compound	system	functional	remark	result
reaction Zr(CH3O)(MeCp)2(CH3)* → Zr(CH3O)(MeCp)2* + CH3* on Al-terminated D023-ZrAl3(110)	-	RPBE//rev-vdW-DF2	this method puts whole depositions too far uphill	ΔEr (each adsorbed species calculated separately) -0.73 eV
CH2CO(ads) → CH2C(ads) + O(ads) on NiSi(010) (Ni/Si termination, b < a < c)	-	optB88-vdW//rev-vdW-DF2	not checked against measurements	ΔEr (each adsorbed species calculated separately) -0.91 eV
bond scission of adsorbed HCOOH that gives COOH* and H* on iridium (100)	-	rev-vdW-DF2	not checked against measurements	ΔEr (each adsorbed species calculated separately) -0.95 eV
dissociation of Al(Me-amd)I2* into AlI2* and Me-amd* on NiAl(100) with Al termination	Me-amd: N,N'-dimethylacetamidinate	r²SCAN+rVV10//rev-vdW-DF2	this method puts whole depositions too far uphill; a bond is so stretched that an adsorbate may be little more than its pieces; an adsorbate has partly split	ΔEr (each adsorbed species calculated separately) 0.29 eV
reaction cyclo[C(CH3)(CHC(CH3)(O))OSi]* → SiOC(CH3)(CHC(CH3)(O))* on Rh(100)	-	rev-vdW-DF2	not checked against measurements	ΔEr (each adsorbed species calculated separately) 0.51 eV
m-HfO2(-111) chlorinated to 9.2 Cl per nm²	ligand transfer Cl* + Zn(CH3)2 → CH3* + ZnCl(CH3), which hands CH3 to a top Hf atom (originally bonded to 4 O and 3 Cl), 1.31 nm² cell	HSE06-D3(BJ)//r²SCAN+rVV10	not checked against measurements; a far lower form of the product probably exists; includes the strain of a crowded layer; the product has a lower form	ΔEr from isolated reactants to desorbed products 1.44 eV; E_des(product) 1.05 eV
reaction Hf(CH3O)(MeCp)2(CH3)* → Hf(cyclo[C(CH2)CHCHCHCH])(CH3O)(MeCp)(CH3)* + H* on Hf/N-terminated HfN(100)	-	optB88-vdW//rev-vdW-DF2	this method puts whole depositions too far uphill; an adsorbate's ring lies on the surface, and has nearly left its metal	ΔEr (each adsorbed species calculated separately) -1.28 eV
bare monoclinic ZrO2(-111)	reaction TiCl3* → TiCl2* + Cl* (further dissociation; following TiCl4 → TiCl3* + Cl*; the grafted Ti is bonded to two O of the surface), 1.33 nm² cell	HSE06-D3(BJ)//r²SCAN+rVV10	not checked against measurements	reaction energy (negative = exothermic) -0.16 eV
splitting of cyclo[CH(O)CH2CH2CHCHCH2CH2CH] into cycloocta-1,5-diene and atomic oxygen on platinum (111) (all species adsorbed)	cod: 1,5-cyclooctadiene	RPBE//rev-vdW-DF2	not checked against measurements	ΔEr (each adsorbed species calculated separately) -0.23 eV
decomposition of SiBr2Cl* to SiBr2* and Cl* on the Sc/Si-terminated (010) surface of ScSi indexed with c < a < b	-	RPBE//rev-vdW-DF2	not checked against measurements	ΔEr (each adsorbed species calculated separately) -1.23 eV
ligand-loss step Al(dmap)Cl2* → AlCl2* + dmap* on the Al-terminated (10-11) facet of Ni2Al3	dmap: 1-dimethylamino-2-propoxide	RPBE//rev-vdW-DF2	this method puts whole depositions too far uphill	ΔEr (each adsorbed species calculated separately) -0.09 eV
CH2CHCH2* → CH2CHCH* + H* (MnP-type RhSi(011), b < a < c, Si-terminated, precovered with 10.1 Si nm⁻²)	1.58 nm² cell	RPBE//rev-vdW-DF2	not checked against measurements; the surface itself rearranges; an adsorbed state may be short-lived; the search may have missed a lower arrangement of the layer	ΔEr (each adsorbed species calculated separately) -0.14 eV
α-AlF3(01-12) at its fivefold site	ligand transfer F* + HCl → Cl* + HF, which hands Cl to a top Al atom (originally bonded to 5 F), 1.92 nm² cell	r²SCAN+rVV10	not checked against measurements; the ligand ends on another atom	ΔEr from isolated reactants to desorbed products 0.35 eV
the reaction CH2CHCHC* → CHCHCHC* + H* on Mo/Si-terminated tetragonal MoSi2(110)	-	rev-vdW-DF2	not checked against measurements	ΔEr (each adsorbed species calculated separately) 0.14 eV
the reaction Ti(CH3CH(CH3)O)* → Ti(CH3C(CH3)O)* + H* on Si/Ti-terminated C54-TiSi2(131) (axes a < b < c)	-	rev-vdW-DF2	this method puts whole depositions too far uphill	ΔEr (each adsorbed species calculated separately) 0.39 eV
SiI2CH2CHCH2* → SiICH2CHCH2* + I* on Co/Si-terminated CoSi2(110)	-	RPBE//rev-vdW-DF2	not checked against measurements; the surface itself rearranges	ΔEr (each adsorbed species calculated separately) -0.19 eV